Computed values

Q: What does ωB97X-D3(BJ) give for the gas-phase insertion Al(CH3)3 + SiH2 → Al(SiH2CH3)(CH3)2?
A: The charge on the aluminum centre in the product by Hirshfeld partitioning is 0.49 e and the charge on the silicon centre in the product by Hirshfeld partitioning is 0.14 e.

Task: estimate the LAK on r2SCAN geometries result for an In atom (bonded to 5 O; to 6 O without the defect; 3.36 Å from the defect) at interstitial H (charge -1; as H on metal; nearest metals Zn at 1.7 Å, Zn at 1.7 Å, Ga at 2.5 Å, Zn at 3.0 Å and Ga at 3.2 Å) in amorphous multicomponent oxide with In, Ga and Zn cations in a mole ratio of 1:1:2 (remark: such values missed their lab check, which had only other elements; a learned potential made the glass; usually not the lowest form at this charge).
Answer: ¹¹⁵In quadrupolar coupling constant C_Q 169 MHz

Q: What does r2SCAN+rVV10 give for Si-doped polar orthorhombic (Pca2_1) HfO2 with Si on 6.25% of the cation sites and uncompensated vacancies on 1.56% of the O sites (zero stress, single Hf30Si2O63 SQS, homogeneous polarization switching via the tetragonal phase) (remark: this method missed its lab check; the tetragonal structure is distorted; real films switch at far lower fields)?
A: The intrinsic switching field from the maximum slope of the energy path, forward is 12.0 MV/cm and the intrinsic coercive field from the maximum slope of the switching path, backward is 8.9 MV/cm.

Q: What does LDA give for the polar Pca2₁ phase of HfO2 with 6.25 cat.% In and compensating vacancies on 1.56% of O sites (zero stress, single Hf30In2O63 SQS, homogeneous polarization switching via the tetragonal phase) (remark: the same calculation in r2SCAN+rVV10 missed its lab check; real films switch at far lower fields)?
A: The intrinsic switching field from the maximum slope of the energy path, forward is 15.3 MV/cm and the intrinsic coercive field from the maximum slope of the switching path, backward is 15.8 MV/cm.

Q: What does B3LYP-D4/C-PCM with no outer waters give for the neutral complex [Ti(C2H4NO2)2(OH)2] in water (distorted octahedral, singlet, ligand bound by 2 amine N and 2 carboxyl O; ligand, in any protonation state: glycinate)?
A: The bond length r(O-H) at the H bearing the most positive charge is 0.969 Å, the vibrational ZPE is 437.8 kJ/mol and the number of atoms coordinated to Ti is 6.

Task: estimate the r2SCAN+rVV10 result for P21/c Hf0.5Zr0.5O2 with 3.12% of the cations replaced by Pb, charge-balanced by O vacancies at 1.56% site concentration (stress-free, Zr16Hf15PbO63 SQS supercell, one configuration).
Answer: Z*(Pb), mean 3.34 e, Z*(Hf), mean 5.20 e, Z*(Zr), mean 5.26 e and Z*(O), mean -2.63 e

Q: What does optB88-vdW//r2SCAN+rVV10 give for the reaction O-H* + MoO2Cl2 → O-MoOCl2(OH)* on non-crystalline TiO2 with 4.1 surface OH groups per square nanometer (1.46 nm² supercell) (remark: r2SCAN+rVV10 missed its lab check on barriers; a lower path may exist; one patch of a glass that a learned potential made)?
A: The activation barrier from the adsorbed state is 1.31 eV and the transition-state energy relative to the separated reactants is 0.05 eV.

Task: estimate the r2SCAN+rVV10//rev-vdW-DF2 result for the surface reaction between Al(CH3)2* and MoOCl3* giving Al(CH3)2Cl* and MoOCl2* on molybdenum (110) (remark: the same calculation in rev-vdW-DF2 missed its lab check; further bonds break past the saddle).
Answer: barrier height from the separately adsorbed reactants 0.20 eV